First-principles data

formula & space group & system & functional & remark & result & lab value \\
\hline
monazite-type strontium selenate & - & - & Boltzmann equation in r²SCAN & - & coherence fraction κ$_{C}$/(κ$_{P}$ + κ$_{C}$) at 300 K from r2SCAN BTE calculations 23.41 %; lattice thermal conductivity anisotropy ratio κ$_{max}$/κ$_{min}$ at 300 K (BTE, r2SCAN) 1.27; lowest directional κ$_{L}$ at 300 K (r2SCAN, phonon BTE) 1.36 W m-1 K-1; mode-averaged phonon linewidth normalized by frequency at 300 K with the r2SCAN meta-GGA 3.5 %; κ$_{l}$,avg at T = 300 K (r²SCAN) 1.53 W m-1 K-1 & - \\
HgBeSe$_{2}$ & I$\bar{4}$2d & - & r²SCANh & - & calculated electronic band gap 1.9 eV & - \\
AgCuIn$_{10}$S$_{16}$(110) slab & P$\bar{4}$m2 & - & r2SCAN & - & E$_{surf}$ 0.3 J/m2 & - \\
Y$_{2}$ZrN$_{3}$ & P$\bar{3}$m1 & - & r2SCAN & - & enthalpy of formation -2.0 eV/atom & - \\
La$_{2}$Al$_{4}$O$_{9}$ & Pbam & - & r2SCAN & - & ρ$_{calc}$ 4.84 g/cc; E$_{hull}$ (compound itself excluded from the hull) 115 meV/atom; crystal binding energy relative to isolated atoms 6.59 eV/atom & - \\
ordered Mg$_{0.5}$Cd$_{0.5}$SiP$_{2}$ & I$\bar{4}$ & - & HSE06 & - & net magnetization 0.0 μB per atom & - \\
KDyTe2 & R-3m & - & DD-r²SCANH & 4f levels left out & energy by which the lowest direct gap exceeds the band gap with the DD-r2SCANH functional 1.05 eV & - \\
Y$_{4}$RuIn$_{3}$ & P4/mmm & - & r2SCAN & the magnetic order is undecided & net magnetization 0.1 μB per atom & - \\
SrFeSbO$_{5}$ & Pbam & - & r²SCAN+U & - & lowest optical phonon frequency at Γ 88 cm-1 & - \\
Cu2BeSiTe4 & I-4 & - & r²SCAN+rVV10 & - & enthalpy of formation -0.2 eV/atom & - \\
Zr$_{3}$Al$_{3}$C$_{5}$ & P6$_{3}$/mmc & - & PBEsol & - & calculated electronic band gap 0.0 eV & band gap 0 eV (metallic, no gap) \\
NaV$_{3}$O$_{7}$ & Pmmn & - & HSE06 & - & calculated electronic band gap 2.4 eV & - \\
Ti$_{4}$SnN$_{3}$ & P6$_{3}$/mmc & - & r2SCAN & - & compression modulus 207 GPa & - \\
ZnGaPS & R3m & - & r2SCAN & - & e-ph coupling parameter for 0.1 doped holes per atom using the r²SCAN functional 0.32; Allen–Dynes log-average phonon frequency (0.1 holes/atom, r2SCAN) 18.3 meV; anisotropic T$_{c}$ at a doping of 0.1 holes per atom (r2SCAN) 0.2 K; superconducting critical temperature T$_{c}$ at a hole concentration of 0.1 per atom in r2SCAN 0.2 K & - \\
LaPtCuSn$_{2}$ & P2$_{1}$/m & - & r2SCAN & - & ρ$_{calc}$ 9.52 g/cc; E$_{hull}$ (compound itself excluded from the hull) 1 meV/atom; crystal binding energy relative to isolated atoms 4.77 eV/atom; DOS(E$_{F}$) 0.42 per eV per atom & - \\
DyCoSn & Pnma & - & r2SCAN & 4f moments left out & maximum local magnetic moment 1.62 μB; saturation magnetization 0.00 T; magnitude of the spin polarization at the Fermi level 0.00 %; energy of the lowest non-ferromagnetic order relative to the ferromagnetic state -60 meV per magnetic atom & - \\
Mn$_{5}$B$_{6}$(131) slab & Cmmm & - & r2SCAN & - & E$_{surf}$ 2.3 J/m2 & - \\
ZnBeO$_{2}$ & Pna2$_{1}$ & - & HSE06 & - & enthalpy of formation -2.2 eV/atom & - \\
Y5MgIn3 & P63/mcm & (10-10) surface & r2SCAN & - & E$_{surf}$ 1.0 J/m2 & - \\
diindium tritelluride(010) slab & Cc & - & r²SCAN+rVV10 & - & E$_{surf}$ 0.4 J/m2 & - \\
ordered CuBSe$_{0.5}$S$_{1.5}$ & C2 & temperature: 300 & HSE06 & - & c-axis κ$_{l}$ at T = 300 K obtained by solving the BTE at the HSE06 level 8.65 W m-1 K-1 & - \\
LaIrIn4 & Cmcm & - & r²SCAN+rVV10 & - & average volume per atom 24 Å³/atom & - \\
PdSi$_{64}$ & P$\bar{4}$3m & - & r2SCAN & - & net magnetization 0.0 μB per atom & - \\
La2Si3 & Imm2 & - & r²SCAN+rVV10 & - & net magnetization 0.0 μB per atom & - \\